DFT results

[r2SCAN+rVV10] glassy TiO2, one Ar atom, at one supercell's bottleneck, ringed by 5 Ti and 5 O atoms and centred 1.62 Å from the nearest atom of the empty host, with a closest Ar–O contact of 2.44 Å (remark: a learned potential made the glass; bonds of the glass change): hop distance over the barrier = 5.0 Å, maximum displacement of any glass atom between the initial and final states of the hop = 0.4 Å, energy barrier for that single jump from its higher-energy side at coarser settings = 1.71 eV, energy barrier for that single jump from its lower-energy side at coarser settings = 3.10 eV
[scalar-relativistic r2SCAN] free pair of neutral molybdenum and technetium atoms, molybdenum projectile, technetium target at rest, energies in the laboratory system, classical scattering by the repulsive branch of the lowest state identified (remark: not checked against measurements): Sn(E = 198 eV) = 430 eV Å², Sn(E = 594 eV) = 878 eV Å², Sn(E = 1980 eV) = 1730 eV Å², Sn(E = 5940 eV) = 2760 eV Å²
[r2SCAN+rVV10//rev-vdW-DF2] adsorbed layer of Ti atoms on Si-terminated C54-TiSi2(111), A = 1.36 nm² (remark: not checked against measurements; the surface itself rearranges; lies above a mixture of thinner and denser layers in rev-vdW-DF2; may include the slab's own magnetism; the program warned about an electronic state; may be far too high, as forms that rebuild the surface were set aside): ΔEf per adsorbate at 5.9 nm^-2 vs. Ti(s), mean = -0.22 eV
[DD-RSH-CAM] cubic Y2O3, B interstitial (B_{i}) (remark: a lower state may be missing; a charge may not be stable; this method missed its lab check on levels): no-phonon line energy for hole trapping by the defect in charge state +2 = 5.07 eV, reorganisation energy λ for hole capture by a centre of charge +2 = 1.08 eV, average phonon energy ⟨ħω⟩ for hole trapping at a defect of charge +2 = 56 meV, lower limit of the Huang-Rhys parameter for hole capture at q = +2 = 19.3, classical hole capture barrier from the configuration coordinate diagram (initial charge +2) = 3.71 eV, emission peak energy for radiative hole capture in charge state +2 = 4.00 eV
[ωB97M-V//ωB97X-D3(BJ)] gas-phase dissociation GeMe2Br2⁺ → GeMe2Br + Br⁺ (remark: not checked against measurements): energy of dissociation at 0 K = 5.74 eV
[scalar-relativistic r2SCAN] an isolated pair of neutral Tc and In atoms, lowest electronic state found, spin-unrestricted: number of spin-up minus spin-down electrons with the atoms 0.35 Å apart = 4, number of spin-up minus spin-down electrons with the atoms 0.4 Å apart = 4, number of spin-up minus spin-down electrons with the atoms 0.45 Å apart = 4, number of spin-up minus spin-down electrons with the atoms 0.5 Å apart = 6, number of spin-up minus spin-down electrons with the atoms 0.6 Å apart = 0.00, number of spin-up minus spin-down electrons with the atoms 0.7 Å apart = 0.00
[DFT (PBEsol)] perovskite SrTiO3 with 2 substitutional Nb_Ti and 1 V_Sr in 8 formula units, stress-free P2 cell, most stable ordering found, pseudocubic frame with a ≤ b ≤ c (remark: not checked against measurements; the cell is polar, so this may be a frozen ferroelectric's response; omits the quantum motion that keeps real SrTiO3 non-polar; includes local shifts around the defects): ionic polarisation using formal charges = 12.5 μC cm⁻²
[rev-vdW-DF2] *CH2CH → *CH2C + *H over Rh(211) (remark: not checked against measurements): energy change of the surface reaction, each species adsorbed on its own = -0.41 eV
[harmonic transition-state theory on optB88-vdW//rev-vdW-DF2] the reaction HI* → H* + I* on Mo(111) (remark: the same calculation in rev-vdW-DF2 missed its lab check on barriers): log10 of the forward rate constant in s⁻¹ at 200 °C = 12.2, log10 of the forward rate constant in s⁻¹ at 300 °C = 12.3, log10 of the forward rate constant in s⁻¹ at 400 °C = 12.4, 300 °C reverse rate constant per site at unit coverages, log10(k/s⁻¹) = -9.1, log10 of the reaction probability per gas-surface collision at 300 °C = 0.0
[r2SCAN+rVV10] PO(OMe)3 adsorbed on bare Cu(111), molecular adsorption, coverage 1.14 nm⁻²: adsorption-induced deformation energy of the surface = 0.05 eV, energy cost of distorting the adsorbate from its free geometry to its adsorbed geometry = 0.14 eV, adsorbate-slab interaction energy, excluding deformation energies = -1.24 eV, adsorption energy contribution from nonlocal vdW correlation = -0.55 eV
[PBE0-D3(BJ)//ωB97X-D3(BJ)] gas-phase ion-pair formation e⁻ + GeH(OMe)2 → Ge(OMe)2⁺ (rearranged) + H⁻ + e⁻ (remark: not checked against measurements): thermodynamic threshold (T = 0 K) = 9.33 eV
[transition-state theory on rev-vdW-DF2//r2SCAN+rVV10] (2×1)-O/W(110) with 1/2 ML of O at 3-fold sites, reaction BuSH → SBu* + H* (by S-H scission, with the H going to the surface's O; BuSH = butanethiol), 1.13 nm² surface unit cell, gas-phase pressure of 10 Pa (remark: this method missed its lab check on sticking probabilities; with estimated vibrations): log10[k(250 °C)/s⁻¹] for the adsorbed precursor state reacting = 10.2
[binary-encounter-Bethe (BEB) theory on Hartree-Fock orbitals with an ωB97M-V threshold] gaseous WO2Br, name: bromodioxotungsten (remark: not checked against measurements; Hartree-Fock's electronic state may differ from DFT's): total electron impact ionisation cross-section at 70 eV = 9.69 Å², total electron impact ionisation cross-section at 100 eV = 9.66 Å², total electron impact ionisation cross-section at 200 eV = 7.97 Å², total electron impact ionisation cross-section at 500 eV = 4.84 Å², total electron impact ionisation cross-section at 1000 eV = 2.98 Å²
[DD-PBE0 on HSE06 geometries] Si, H–O defect pair (H_{i}–O_{i}), charge 0, spin 1/2, about Cs symmetry, nucleus: H with 2 Si at 1.56 to 1.72 Å, part of the defect, 1.72 Å from the atom with the most spin (remark: this charge is never the stable one; probably depends on the cell's size): A_iso(¹H) = -19.1 MHz, axial component b of the ¹H hyperfine tensor (with A∥ = a + 2b) = 7.38 MHz, ∫(ρ↑ − ρ↓) dV over the atom's Voronoi cell = 0.056 electrons
[r2SCAN meta-GGA] ReZrSi [#189], DFT-r2SCAN optimised crystal structure: Sharvin conductance per unit area through the (0001) plane = 0.279 ×10¹⁵ S/m², Sharvin conductance per unit area through the (10-10) plane = 0.132 ×10¹⁵ S/m², Sharvin conductance per unit area through the (11-20) plane = 0.139 ×10¹⁵ S/m², Sharvin conductance per unit area through the (10-11) plane = 0.262 ×10¹⁵ S/m²
[HSE06-D3(BJ)//r2SCAN+rVV10] (2×1) phase of Cl-covered Si(001), reaction H2(g) + Cl* → H* + HCl(g) (exchange with a surface group; the two bonds swap partners) at a surface Ge atom next to Ge, surface supercell of 2.36 nm² (remark: not checked against measurements): precursor-state adsorption energy before reaction (negative = bound) = -0.05 eV, E(separated products) − E(separated reactants) = 0.50 eV, energy change from separated reactants to products still adsorbed on the surface = 0.28 eV, product desorption energy = 0.23 eV
[CCSD(T)//PBE0-D3(BJ)] the gas-phase reaction BH2(NCO) → BH2 + NCO (remark: not checked against measurements): bond dissociation enthalpy (BDE) at 298 K = 567.4 kJ mol⁻¹
[r2SCAN on r2SCAN+rVV10 geometries] amorphous Si3N4, reaction Si-N + HF → Si-F + H-N of one molecule with one Si-N bond, at one 1.78 Å bond picked for a low transition state, with the attacked Si bonded to 4 N, and the leaving N to 3 Si at angles of 116° and 125° to the bond (remark: barely checked against measurements; a learned potential made the glass; probably about 0.2 eV too low, to judge by coupled cluster on molecules; next to no barrier is left with zero-point energy; the attacked bond doesn't fully break): activation energy relative to the molecule's lowest-energy state next to the bond = 0.08 eV
[LAK on r2SCAN geometries] amorphous Ga2O3, Ga atom (bonded to 5 O; 3.88 Å from the defect) at an O vacancy (charge +2; the missing O was bonded to 3 Ga; nearest metals Ga at 2.2 Å, Ga at 2.4 Å, Ga at 2.7 Å, Ga at 3.4 Å and Ga at 3.5 Å) (remark: such values missed their lab check; a learned potential made the glass): C_Q(⁷¹Ga) = 10.3 MHz
[PBE0-D3(BJ)//ωB97X-D3(BJ)] gaseous MoO, name: molybdenum monoxide (remark: not checked against measurements; a ground state's spin is unsure): adiabatic electron affinity (AEA) = 0.92 eV, vertical detachment energy (VDE) of the anion = 0.92 eV
[LAK on r2SCAN geometries] gallium zinc oxide (amorphous, 1 Ga per 1 Zn), Zn atom (bonded to 4 O; 3.72 Å from the defect) at an O vacancy holding two H (charge 0; as two H on metals; the missing O was bonded to 2 Ga and 2 Zn; nearest metals Ga at 1.9 Å, Zn at 2.3 Å, Zn at 2.7 Å, Zn at 3.0 Å and Ga at 3.0 Å) (remark: such values missed their lab check; a learned potential made the glass): ⁶⁷Zn quadrupole coupling C_Q (eQV_zz/h) = -13.2 MHz
[a collision-limit estimate on r2SCAN-D4//PBE0-D3(BJ)] gas-phase reaction GaH2(tBu) → GaH2 + tBu (remark: not checked against measurements): log₁₀ of the upper-bound high-pressure-limit rate coefficient in s⁻¹ at 200 °C = -7.9, log₁₀ of the upper-bound high-pressure-limit rate coefficient in s⁻¹ at 300 °C = -3.3, log₁₀ of the upper-bound high-pressure-limit rate coefficient in s⁻¹ at 400 °C = -0.2
[r2SCAN on r2SCAN+rVV10 geometries] hydroxylated monoclinic HfO2 (-111) facet with 2.3 terminal OH and 2.3 μ-OH groups per nm², adsorbed product of the step Mo(CO)6 → Mo(CO)5* + CO, at a coverage of 0.76/nm² (remark: the product may have lower forms): vacuum level (VL) shift due to the adsorbate, referenced to the adsorbate-free surface = 0.42 eV
[r2SCAN+rVV10] SiH3Cl adsorbed on α-cristobalite SiO2(101) with 4.9 single silanols per nm², coverage 0.61 per nm², intact (remark: this method missed its lab check): binding energy to the surface (negative if bound) = -0.38 eV
[r2SCAN ΔSCF on r2SCAN+rVV10 geometries] hydroxylated monoclinic ZrO2(-111), with 4.5 bridging OH per nm², C atom (in C2H5S; bonded to 3 H and C) of reacted EtSH (split into C2H5S (on Zr) and H (on O)), coverage 0.75 per nm² (remark: not checked against measurements; other products may be lower): C 1s core-level shift (CLS) with respect to carbon bonded to 3 H and one C in the free ethanethiol molecule = -1.60 eV, initial-state part of the C 1s shift (relative to C bonded to 3 H and C in gaseous EtSH) = -0.26 eV, final-state (screening) part of the C 1s shift (relative to C bonded to 3 H and C in gaseous EtSH) = -1.34 eV
[r2SCAN+rVV10] porous low-k organosilicate glass (SiCOH) with two methyl groups per three Si atoms (simulated as Si27C18O45H54), reaction Si-O + HCl → Si-Cl + H-O of one molecule with one Si-O bond, scission of a representative 1.62 Å bond, with 3 O and 1 C around the attacked silicon and 2 Si subtending 141° at the leaving oxygen (remark: not checked against measurements; the glass is a bond-switching model): ΔE(free molecule + empty glass → pre-reaction complex) = -0.34 eV
[r2SCAN + a Boltzmann size-effect model] AlZr2 [#140], single-crystalline, (111) top surface, I ∥ [10-1], specularity parameter p = 0 at all surfaces (remark: not checked against measurements; its bulk resistivity comes from a calculation that missed its lab check): electrical resistivity as a 5 nm thin film at 295 K = 60.3 micro-ohm cm, electrical resistivity as a 10 nm thin film at 295 K = 51.8 micro-ohm cm, electrical resistivity as a 20 nm thin film at 295 K = 47.9 micro-ohm cm
[LC-ωPBE-D3(BJ)/SMD//B3LYP-D4] Ta–O bond cleavage in TaO(OH)2-OTaO(OH)2 (a cluster model of Ta2O5) by H3PO4 in aqueous solution, 3 additional explicit water molecules, 1 M etchant, pathway in which the metal first binds the incoming group (remark: this method missed its lab check; the metal has fewer neighbors than in many solids, so may react far more easily than its film; the metal may hold too few waters; ωB97M-V's barriers on metals are below measured ones; forms with a further bridge, which can be much lower, were left out): Gibbs energy of activation at 25 °C taken as the largest increase from the reactants or any preceding minimum on or off the reaction path = 59.5 kJ mol⁻¹, log10 of the pseudo-first-order Eyring rate constant per bond in s⁻¹ at 25 °C and 1 mol/L etchant = 2.4
[transition-state theory on PBE0-D3(BJ)] gas-phase reaction SnMe3(NHEt) → SnMe3(NH2) + C2H4 (remark: not checked against measurements): log10[k∞(200 °C)/s⁻¹] = -14.3, log10[k∞(300 °C)/s⁻¹] = -9.5, log10[k∞(400 °C)/s⁻¹] = -6.1
[r2SCAN+rVV10] amorphous Al2O3 with 7.2 OH/nm², reaction O-[C4H12NSi]* + HfCl4 → O-HfCl3* + [C4H12NSi]Cl at a full inhibitor layer of bis(dimethylamino)dimethylsilane (bound by SiMe2(NMe2)2 + H* → SiC4H12N* + C2H7N; 1.8 per nm²), less one molecule per cell,, supercell area of 1.11 nm² (remark: an unconfirmed saddle; one patch of a glass that a learned potential made; the slab has a lower form): Si–Cl distance between the reacting atoms in the transition state = 2.30 Å, Hf–O distance between the reacting atoms in the transition state = 1.94 Å, Si–O distance between the reacting atoms in the transition state = 2.22 Å, Hf–Cl distance between the reacting atoms in the transition state = 2.69 Å
[r2SCAN-D4//ωB97X-D3(BJ)] dissociative attachment of a free electron to NiO(OH) (gas phase, products Ni(OH)⁻ and O) (remark: not checked against measurements; a ground state's spin is unsure): thermodynamic threshold (T = 0 K) = 3.23 eV
[r2SCAN+rVV10] vacancy-compensated Ga-doped ZrO2 (monoclinic, P21/c) with 6.25% Ga on cation sites and 1.56% vacancies on O sites, in-plane lattice fixed to the polar phase's (001) plane at -2% biaxial strain, most stable orientation of this phase, one Zr30Ga2O63 special quasirandom structure (remark: not checked against measurements): shortest axis of the pseudocubic unit cell = 4.950 Å, bpc (apc ≤ bpc ≤ cpc) = 5.156 Å, pseudocubic long-axis length = 5.367 Å